## Ti5Ge3 (No. 193)
r2SCAN results
ε2^inter(0.5 eV): 49
ε2^inter(0.75 eV): 34
ε2^inter(1 eV): 27
ε2^inter(1.25 eV): 26
ε2^inter(1.5 eV): 28
ε2^inter(2 eV): 23